Calculated properties

Formula  Space group  Case  Theory  Remark  Result
ordered Sc0.25In0.25Al0.5N  Pmm2  Zn_Al defect (site 1 of 2), 1 out of 8  PBEsol+U  doubtful  net spin moment of the cell 0.498 μB; largest spin moment on one atom 0.056 μB
Cu4Ni5  I4/mmm  -  GGA-PBEsol  -  bulk modulus 201 GPa
PdBaCl4  Pbcn  (010) surface, slab thickness = 18.6 Å  HISS  -  calculated band gap 3.99 eV
LiLa2AuO2Te2  P-4m2  S substituting for O (site 2 of 2), 1 in 8  r²SCAN  -  calculated widest gap near the Fermi level 1.617 eV; calculated gap between filled and empty levels 1.617 eV
ramsdellite-type TiO2  -  Mn_Ti defect, 1 out of 16  GGA-PBEsol  -  net spin moment of the cell 3 μB; largest spin moment on one atom 2.482 μB
SbSe2  -  Bi substituting for Sb in a sheet, 1 in 12  GGA-PBEsol  -  calculated gap between filled and empty levels 0.000 eV
ordered Sn0.25Si0.75  P3m1  Vac_Si^0 defect (site 6 of 6), supercell of 32 atoms  r²SCAN+SOC  -  density of states within about 0.4 eV of the Fermi level 0.175 states/eV per atom
SrSiO3  Pna21  (010) surface, slab thickness = 16.9 Å  HSE  -  calculated smallest direct gap 5.344 eV
GaNiF6  R-3  (10-10) surface, slab thickness = 5.6 Å  LDA  -  largest spin moment on one atom 1.949 μB
Al3Ga3AsSb5  P3m1  Ga_Sb^0 defect (site 1 of 5), 36-site supercell, all Δμ = 0 relative to the elemental phases  GGA-PBEsol  -  formation energy 1.37 eV
Sb2SSe2  R3m  sheet, 2 layers  rVV10  doubtful  ionization energy 6.02 eV
NiCo3Mn4  I4/mmm  (100) surface, slab thickness = 4.0 Å  r²SCAN+rVV10  doubtful: it includes the strain energy of another functional's geometry  surface energy 2.63 J/m²
HfTiNi2Cu2In2  P-4m2  -  r²SCAN  -  density of states within about 0.4 eV of the Fermi level 0.456 states/eV per atom
ordered Sn0.5Ge0.5S0.5Se0.5  P21/m  -  LDA  -  volume 22.5 Å³ per atom
Al4NiPtRu2  P4mm  Mn_Ru defect (14-fold site), 1 out of 8  HSEsol  -  spin polarisation near the Fermi level -4.81 %; largest spin moment on one atom 3.857 μB
YGe  I41/amd  (001) surface, slab thickness = 21.3 Å  HSE  -  work function 2.58 eV
Ti6MoFe  I4/mmm  Nb substituting for Mo, 1 in 4  GGA-PBEsol  -  density of states within about 0.4 eV of the Fermi level 1.457 states/eV per atom
AlTi2  Pnma  (010) surface, slab thickness = 9.0 Å  LDA  -  density of states within about 0.2 eV of the Fermi level 1.268 states/eV per atom
FeCo  P4mm  -  GGA-PBEsol  -  lattice constant a 2.795 Å; lattice constant c 11.24 Å
Ti3TaIn2  P-3m1  -  GGA-PBEsol  -  formation energy -0.17 eV per atom
TiMo3  P21/m  (010) surface, 8.8 Å film  HSE  -  calculated band gap 0.00 eV
AgSbS2  Pnma  (100) surface, slab thickness = 12.3 Å  PBEsol+D3(BJ)  -  electron affinity 4.98 eV
cubic perovskite FeSrO3  -  Ir_Sr defect, 1 out of 8  r²SCAN-L  -  density of states within about 0.4 eV of the Fermi level 0.369 states/eV per atom; spin polarisation near the Fermi level -11.86 %; net spin moment of the cell 29.89 μB; largest spin moment on one atom 3.358 μB
D0c AlPt3  -  Ru_Al defect, 1 out of 8  r²SCAN+D3(BJ)-ATM  -  substitution energy 3.72 eV